DFT results

1. Ba5Sn3 (Fmmm), As substituting for Sn (8-fold site), 1 in 12: GGA-PBE electronic density of states near the Fermi level (within about 0.4 eV) 0.582 states/eV per atom
2. B2 ScAg, neutral Ag vacancy, calculated in a cell of 32 atoms: GGA-PBEsol electronic density of states near the Fermi level (within about 0.4 eV) 1.002 states/eV per atom
3. Si4CGe3 (R3m, No. 160), neutral Si vacancy (site 1 of 4), calculated in a cell of 32 atoms: r²SCAN electronic density of states near the Fermi level (within about 0.4 eV) 0.189 states/eV per atom
4. SnGeCSi2 (Cm, No. 8): GGA-PBEsol electronic density of states near the Fermi level (within about 0.4 eV) 0.254 states/eV per atom
5. A15 Nb3Ge (Pm-3n): GGA-PBE (remark: doubtful: the average over energy may be far from the value at the Fermi level itself, and can even change the other way) electronic density of states near the Fermi level (within about 0.4 eV) 1.018 states/eV per atom
6. D022 VAl3: r2SCAN+SOC electronic density of states near the Fermi level (within about 0.4 eV) 0.203 states/eV per atom
7. Si4GeC3 (P-43m), neutral Si-on-Ge antisite, 32-atom cell: TPSS electronic density of states near the Fermi level (within about 0.4 eV) 0.102 states/eV per atom
8. ThRhAl (P-62m, No. 189), Zn on the Al site, Zn doping level: 16.7%: GGA-PBEsol electronic density of states near the Fermi level (within about 0.4 eV) 0.685 states/eV per atom